DFT results

Ca2Hg (space group Pnma)
functional: DFT-r2SCAN
mean Bader atomic volume of calcium: 17.8 Å3
mean Bader atomic volume of mercury: 58.0 Å3

Al12GaMg16 (space group Cm)
functional: DFT-r2SCAN
mean Bader atomic volume of magnesium: 8.1 Å3
mean Bader atomic volume of gallium: 31.9 Å3
mean Bader atomic volume of aluminum: 33.8 Å3

CuSc2InS4 (space group Cmcm)
functional: DFT-r2SCAN
mean Bader atomic volume of copper: 12.1 Å3
mean Bader atomic volume of scandium: 10.5 Å3
mean Bader atomic volume of indium: 24.1 Å3
mean Bader atomic volume of sulfur: 26.0 Å3

Sc2Ni3Al (space group P63/mmc)
functional: DFT-r2SCAN
mean Bader atomic volume of scandium: 11.0 Å3
mean Bader atomic volume of nickel: 18.0 Å3
mean Bader atomic volume of aluminum: 9.7 Å3

Sr2NpTe4 (space group Pbam)
functional: r2SCAN+rVV10
mean Bader atomic volume of strontium: 21.0 Å3
mean Bader atomic volume of neptunium: 22.7 Å3
mean Bader atomic volume of tellurium: 48.0 Å3

VFeCa2O6 (space group P21/c)
functional: r2SCAN+U
mean Bader atomic volume of calcium: 11.1 Å3
mean Bader atomic volume of iron: 7.3 Å3
mean Bader atomic volume of vanadium: 6.1 Å3
mean Bader atomic volume of oxygen: 12.2 Å3

WVLi2O6 (space group P1)
functional: r2SCAN+U
mean Bader atomic volume of lithium: 3.0 Å3
mean Bader atomic volume of vanadium: 7.0 Å3
mean Bader atomic volume of tungsten: 8.7 Å3
mean Bader atomic volume of oxygen: 12.9 Å3

Mn6OF11 (space group Cm)
functional: r2SCAN+U
mean Bader atomic volume of manganese: 9.8 Å3
mean Bader atomic volume of oxygen: 15.0 Å3
mean Bader atomic volume of fluorine: 14.2 Å3

GaFe2 (space group P63/mmc)
functional: DFT-r2SCAN
mean Bader atomic volume of iron: 12.1 Å3
mean Bader atomic volume of gallium: 13.6 Å3

Sn4In3AgSr2 (space group P-4m2)
functional: DFT-r2SCAN
mean Bader atomic volume of strontium: 23.2 Å3
mean Bader atomic volume of silver: 26.8 Å3
mean Bader atomic volume of indium: 28.6 Å3
mean Bader atomic volume of tin: 33.9 Å3

TiLi3F8 (space group Cmcm)
functional: DFT-r2SCAN
mean Bader atomic volume of lithium: 3.1 Å3
mean Bader atomic volume of titanium: 6.4 Å3
mean Bader atomic volume of fluorine: 14.8 Å3

SnAg3Y2Te6 (space group C2/m)
functional: r2SCAN+rVV10
mean Bader atomic volume of silver: 21.2 Å3
mean Bader atomic volume of yttrium: 16.4 Å3
mean Bader atomic volume of tin: 23.6 Å3
mean Bader atomic volume of tellurium: 37.1 Å3